Simulation summary

[r²SCAN+rVV10] bare (111) face of copper, reaction AlH3(NMe3) → AlH3* + NMe3* (AlH3(NMe3) = trihydrido(trimethylamine)aluminium) at a full inhibitor layer of butanethiol (bound by BuSH → C4H9S* + ½ H2; 6.1 per nm²), 1.48 nm² of surface per supercell (remark: not checked against measurements; includes a rearrangement of the surface; other bonds change too; the inhibitors move aside, over an unknown barrier): reaction energy (from the separated reactants to the adsorbed products) = -0.28 eV